We ran r2SCAN + T-matrix and Boltzmann transport on a Hf_Zn center in ZnInGaO4 (zinc indium gallium oxide) (R3m) (ordered approximant, net defect charge +2 e, 1×10²⁶ defects/m³, e-ph scattering omitted) (remark: this method missed its lab check on dopants that give free carriers; the defect's scattering is probably a little low; the real, disordered material conducts heat much less well) and found that its mean phonon-defect scattering rate (1.5 THz) is 3.8 ns⁻¹.